First-principles data

Calculations on a lone Cu ad-atom on Mo(100) with transition-state theory on RPBE with PBEsol's prefactor (remark: the same calculation in r2SCAN+rVV10 missed its lab check on barriers) yield a hopping rate per path in the second easiest direction at 25 °C of 570 s⁻¹, a hopping rate per path in the second easiest direction at 100 °C of 56000 s⁻¹, a hopping rate per path in the second easiest direction at 250 °C of 1e+07 s⁻¹ and a hopping rate per path in the second easiest direction at 400 °C of 1.9e+08 s⁻¹. Calculations on one adsorbed O atom on the bare (10-10) surface of GaN with transition-state theory on PBEsol with r2SCAN+rVV10's prefactor (remark: the same calculation in r2SCAN+rVV10 missed its lab check on barriers) yield a hopping rate per path in the second easiest direction at 25 °C of 4.9e-15 s⁻¹, a hopping rate per path in the second easiest direction at 100 °C of 1.7e-09 s⁻¹, a hopping rate per path in the second easiest direction at 250 °C of 0.0036 s⁻¹ and a hopping rate per path in the second easiest direction at 400 °C of 12 s⁻¹. With transition-state theory on RPBE with r2SCAN+rVV10's prefactor, we obtain for one Ru adatom on strained Cu(110) (ε_xx = ε_yy = +1.5%) (remark: not checked against measurements; the adatom is metastable, as it's lower once it enters or rearranges the surface) a hopping rate per path in the second easiest direction at 25 °C of 1.1e-16 s⁻¹, a hopping rate per path in the second easiest direction at 100 °C of 5.9e-11 s⁻¹, a hopping rate per path in the second easiest direction at 250 °C of 0.00021 s⁻¹ and a hopping rate per path in the second easiest direction at 400 °C of 0.87 s⁻¹. With transition-state theory on r2SCAN+rVV10 with PBEsol's prefactor, we obtain for an Rh adatom on Rh(110) (remark: this method missed its lab check on barriers; functionals disagree on its spin; the slab's magnetism may be an artefact) a hopping rate per path in the second easiest direction at 25 °C of 1.9e-15 s⁻¹, a hopping rate per path in the second easiest direction at 100 °C of 4.8e-10 s⁻¹, a hopping rate per path in the second easiest direction at 250 °C of 0.00070 s⁻¹ and a hopping rate per path in the second easiest direction at 400 °C of 1.8 s⁻¹.